DFT results

1. Si(100)-(2×1), with one H on each dimer atom, reaction Si-H* + SiMe3(NMe2) → Si-NMe2* + SiHMe3 (ligand's swap with surface hydrogen), 1.18 nm² cell: r2SCAN+rVV10 (remark: not checked against measurements) reactant adsorption energy (negative if bound) -0.43 eV, reaction energy ΔE, separated reactants → separated products -0.03 eV, reaction energy from separated reactants to adsorbed products, before desorption -0.31 eV, E_des of the gaseous product 0.29 eV
2. the reaction Ru(chd)(CO)3* → Ru(cyclo[CH2CHCHCHCHCH])(CO)3* + H* on Ru(0001) precovered with 7.5 NH per nm², 1.59 nm² cell, chd: 1,3-cyclohexadiene: RPBE//rev-vdW-DF2 (remark: a lower path, on which other bonds change too, may exist) apparent activation energy relative to the gas-phase reactant 2.38 eV, transition-state energy relative to that on the clean surface, both referenced to the gas phase 2.66 eV
3. the gas-phase reaction PtCl2(CO)2 → PtCl(CO)2 + Cl: a collision-limit estimate on r2SCAN-D4//PBE0-D3(BJ) with Lindemann falloff (remark: not checked against measurements) common logarithm of an upper bound to k in s⁻¹ at 300 °C, N₂ bath gas at 100 Pa -11.8
4. the gas-phase reaction [ZnCl(SH)]2 → 2 ZnCl(SH): ωB97M(2)//PBE0-D3(BJ) (remark: not checked against measurements) dissociation enthalpy ΔH at 298 K 97.1 kJ mol⁻¹
5. the gas-phase reaction TaCl4(NC4H8) → TaCl4 + NC4H8, NC4H8: pyrrolidino: PBE0-D3(BJ) length of the Ta-N bond to the dissociating ligand before dissociation 1.900 angstrom, total Wiberg-Mayer bond order to the leaving ligand 1.26, relaxed force constant of the cleaved bond, before cleavage 419 N/m, QTAIM charge of the leaving ligand in the reactant -0.29 e, electronic dissociation energy to frozen fragments 424 kJ mol⁻¹
6. the reaction N(CH3)2* + H2O* → HN(CH3)2* + OH* on Mo(110): harmonic transition-state theory on rev-vdW-DF2 (remark: this method missed its lab check on barriers) 200 °C forward rate constant per site at unit coverages, log10(k/s⁻¹) 7.6, 300 °C forward rate constant per site at unit coverages, log10(k/s⁻¹) 8.4, 400 °C forward rate constant per site at unit coverages, log10(k/s⁻¹) 8.9, log10 of the backward rate constant in site⁻¹ s⁻¹ at 300 °C and unit coverages 3.9
7. gas-phase reaction WCl5(NH3) → WCl5 + NH3: a collision-limit estimate on CCSD(T)//PBE0-D3(BJ) (remark: not checked against measurements; spin-orbit coupling is treated only roughly) upper limit of log10 k∞ (k∞ in s⁻¹) at 200 °C 4.4, upper limit of log10 k∞ (k∞ in s⁻¹) at 300 °C 6.6, upper limit of log10 k∞ (k∞ in s⁻¹) at 400 °C 8.1
8. Sn(OH)₂F–OSn(OH)₃ + H₃O⁺(aq) (Sn–O acid hydrolysis, SnO₂ cluster model), 3 further explicit waters, etchant at 1 mol/L, hydrolysis: r2SCAN-D4/SMD//B3LYP-D4 (remark: this method missed its lab check; the change with temperature is unreliable; the metal has fewer neighbors than in many solids, so may react far more easily than its film; the metal may hold too few waters; ωB97M-V's barriers on metals are below measured ones; forms with a further bridge, which can be much lower, were left out) base-10 logarithm of the per-bond Eyring rate in s⁻¹ at 80 °C and an etchant concentration of 1 mol L⁻¹ 6.2, base-10 logarithm of the per-bond Eyring rate in s⁻¹ at 160 °C and an etchant concentration of 1 mol L⁻¹ 7.4
9. trigonal tellurium, substitutional boron impurity, with the pure elements as reservoirs: rev-vdW-DF2 with HSE06 band edges (remark: an unsure finite-size correction; not checked against measurements) defect formation enthalpy with the Fermi energy at midgap 2.46 eV, thermodynamically stable charge state at EF = E_VBM + Eg/2 -1 e
10. Rh(111) (fcc)/RhAl(110) (CsCl-type) contact, listed from the bottom up, matched at 10:5 surface cells, strained by up to 2.4%, close-packed rows parallel: r2SCAN + Landauer transport (remark: this method missed its lab check on sharp joins of pure metals; an idealized interface; it has moments that may be an artifact) area-specific resistance 2.29 fΩ m², average electron reflection coefficient, incident from the bottom Rh 88.0 %, mean R for electrons entering the interface from the upper RhAl 34.3 %, ballistic Landauer conductance per unit area 0.2664 ×10¹⁵ S/m²
11. indium phosphide, substitutional manganese on the indium site, charge -1, 5 unpaired electrons, no free-carrier scattering, 1e20 defects/cm³: HSE06 (partly with r2SCAN force constants) + T-matrix and Boltzmann transport (remark: the same calculation in r2SCAN missed its lab check on dopants that give free carriers; the defect's scattering is probably a little low; leaves out scattering by the defect's spin or reorientation; the change in the bonds probably reaches beyond the atoms calculated) lattice thermal conductivity (T = 300 K, boundary mean free path Λb = 20 nm) 4.30 W m⁻¹ K⁻¹, lattice thermal conductivity (T = 300 K, boundary mean free path Λb = 100 nm) 10.5 W m⁻¹ K⁻¹, lattice thermal conductivity (T = 300 K, boundary mean free path Λb = 1000 nm) 23.8 W m⁻¹ K⁻¹
12. amorphous In-Ga-Zn oxide (In:Ga:Zn = 1:4:1), In atom (neighbours O at 2.01, 2.03, 2.12, 2.17 and 2.57 Å; nearest metal Ga at 3.05 Å; 2.51 Å from the defect) at an O vacancy (charge +2; the missing O was bonded to 2 In and 1 Ga; nearest metals Ga at 2.2 Å, In at 2.5 Å, In at 2.6 Å, Ga at 3.1 Å and In at 3.4 Å): r2SCAN ΔSCF (remark: not checked against measurements; a learned potential made the glass; without the cell's charged background, about 0.2 eV higher per unit of positive charge) In 3d core-level shift (CLS) from the mean In binding energy in the pristine film 0.25 eV
13. the gas-phase ligand exchange TiCl4 + Zn(C2H5)2 → Ti(C2H5)Cl3 + Zn(C2H5)Cl: PW6B95-D3(BJ) on a saddle from the learned potential OrbMol-v2 (remark: not checked against measurements; DFT didn't confirm this saddle) singlet TS electronic energy with respect to the isolated reactants -12.6 kJ mol⁻¹
14. the gas-phase oxidative addition Ru(cod)(CO)2 + SiH4 → RuH(SiH3)(cod)(CO)2, cod: 1,5-cyclooctadiene: PBE0-D3(BJ)//ωB97X-D3(BJ) (remark: the same calculation in ωB97M-V missed its lab check on transition metals' reaction enthalpies; the path may end in a higher isomer of the product) heat of reaction ΔH at 298 K -123.9 kJ mol⁻¹
15. an antiparallel bilayer of GaSe-type AlTe on InSe in AbbA CbbC stacking, sites lettered from the bottom, anions in capitals, strained to a common lattice: r2SCAN+rVV10 (remark: not checked against measurements) calculated band-gap energy 1.32 eV
16. clean Si(001)-(2×1), reaction SiH4(g) → SiH3* + H* (dissociative adsorption) at neighbouring atoms of two dimers in one row (bare Ge and bare Ge), 2.36 nm² cell: r2SCAN+rVV10 (remark: a state with two lone dangling bonds may have a lower, spin-polarized form) r(Si-Ge), bond formed, in the product geometry 2.37 angstrom, r(H-Ge), bond formed, in the product geometry 1.53 angstrom
17. amorphous multicomponent oxide with In, Ga and Zn cations in a mole ratio of 4:1:1, O atom (of a hydroxyl; neighbours In at 2.22 Å (which has 6 O), In at 2.28 Å (5 O), In at 2.30 Å (5 O); H at 1.007 Å; 1.01 Å from the defect) at interstitial H (charge +1; as a hydroxyl; nearest metals In at 2.7 Å, Ga at 2.7 Å, In at 2.7 Å, In at 2.8 Å and In at 2.9 Å), 1 eV broadening, energy scale calibrated to ZnO's measured peak: r2SCAN with a full core hole (remark: such values missed their lab check; a learned potential made the glass) O K-edge onset energy (σ = 0.25 Mb) 533.19 eV, E_centroid (O K-edge XAS, 528–548 eV) 539.38 eV, energy position of peak 1 of 2 in the O K-edge X-ray absorption near-edge structure 534.5 eV, O K-edge absorption peak energy (2nd of 2 peaks) 538.9 eV
18. ordered Hf₀.₅Zr₀.₅O₂ in Pc, monoclinic, silicon–oxygen complex (Si_{Hf}–Oᵢ), polar orthorhombic phase, Hf and Zr in alternate (001) planes, charge -2, on the O site with 2 Hf at 2.04 to 2.13 Å and 1 Zr at 2.17 Å and the O site with 2 Zr at 2.03 to 2.16 Å and 1 Hf at 2.13 Å, atom: O with 1 Si at 1.66 Å, 1 Hf at 2.18 Å and 1 Zr at 2.24 Å, part of the defect: DFT-r2SCAN ground-state q_Bader(O) -1.48 e
19. entrance-channel complex for gas-phase formation of BBr₂SiH₂Br from BBr₃ and SiH₂ by insertion, singlet: PW6B95-D3(BJ)//ωB97X-D3(BJ) (remark: not checked against measurements) 298 K enthalpy referenced to the isolated reactants -105.0 kJ mol⁻¹
20. LiNbO3-type lithium tantalate, substitutional arsenic on the oxygen site: DFT-HSE06 (remark: a further charge may be stable; not checked against measurements) maximum stable charge state 3 e, lowest stable defect charge state -1 e
21. amorphous oxide of Ga and Zn in the atomic ratio 1:5, O atom (bonded to 4 Zn; 3.21 Å from the defect) at an O vacancy holding one H (charge -1; as H on metal; the missing O was bonded to 4 Zn; nearest metals Zn at 1.8 Å, Zn at 1.8 Å, Zn at 2.2 Å, Zn at 2.7 Å and Zn at 3.3 Å): DFT-r2SCAN (remark: not checked against measurements; a learned potential made the glass; metals trap two of the electrons, and in HSE06 such forms are almost never as stable as charge +1; without the cell's charged background, about 0.2 eV higher per unit of positive charge; with the core hole its sign may differ) O 1s binding energy shift without final-state effects, relative to the O average in the defect-free film 0.25 eV, initial-state O 1s core-level shift (CLS) from the same atom's binding energy in the pristine structure 0.11 eV
22. bare Co(0001), surface Co atom (bonded to 9 Co, and to Mg of the adsorbate; level with the adsorbate-free surface's top heavy atom; one of 3 alike) beside reacted MgCp2 (split into C5H5Mg (on Co) and C5H5 (on Co)), coverage 1.19 per nm²: PBEsol ΔSCF on r2SCAN+rVV10 geometries (remark: its lab check passed, but had no case like this; its calibration, in a metal, may not carry over; other products may be lower; about the mean of a spin-split line) binding energy Eb of the cobalt 2p3/2 level with respect to the Fermi energy after calibration to one experimental line 778.22 eV
23. Ta/N co-doped SrTiO₃ perovskite (1 Ta replacing Ti and 1 N replacing O per 4 f.u.), lowest arrangement found, stress-free, space group P4, pseudocubic axes a ≤ b ≤ c: r2SCAN+rVV10 (remark: not checked against measurements; omits the quantum motion that keeps real SrTiO3 non-polar; includes local shifts around the defects) average polar displacement of Ti along a 0.000 angstrom, average Ti polar off-centering along b 0.000 angstrom, mean polar displacement Δ_Ti along c 0.101 angstrom
24. bare TiN(100) surface, reaction MoO2Cl2 → MoO2Cl* + Cl* at a full inhibitor layer of bis(dimethylamino)dimethylsilane (bound by SiMe2(NMe2)2 → SiC4H12N* + C2H6N*; 1.1 per nm²), 1.78 nm² cell: optB88-vdW//r2SCAN+rVV10 (remark: not checked against measurements; from a constrained structure, not a true saddle) transition-state energy relative to the separated reactants -3.25 eV, surface reaction barrier starting from the adsorbed state 0.42 eV, shift of the transition-state energy by the inhibitor, inhibited less uninhibited surface, each at its best site 0.24 eV